Calculated properties

We ran B2GP-PLYP-D3(BJ)//ωB97X-D3(BJ) on the Cl⁻ + TiF₂Cl⁺ ion-pair channel of gas-phase TiF₂Cl₂ under electron impact (remark: not checked against measurements) and found that its thermochemical reaction threshold ΔE(0 K) is 9.68 eV.

We ran B2GP-PLYP-D3(BJ)//ωB97X-D3(BJ) on the gas-phase dissociative electron attachment e⁻ + RuCpCl(CO) → RuCpCl⁻ + CO (remark: not checked against measurements; a ground state's spin is unsure) and found that its thermochemical reaction threshold ΔE(0 K) is 0.90 eV.

We ran CCSD(T)//ωB97X-D3(BJ) on the gas-phase dissociative ionization e⁻ + (SiH2O)3 → H5O3Si3⁺ (SMILES O1[SiH]O[SiH2]O[SiH2]1) + H + 2 e⁻ (parent molecule: cyclotrisiloxane) (remark: not checked against measurements) and found that its thermochemical reaction threshold ΔE(0 K) is 10.76 eV.

When the gas-phase dissociative ionization e⁻ + BH2(SiMe3) → BH2⁺ + SiMe3 + 2 e⁻ is calculated with CCSD(T)//ωB97X-D3(BJ) (remark: not checked against measurements), the thermochemical reaction threshold ΔE(0 K) is 11.93 eV.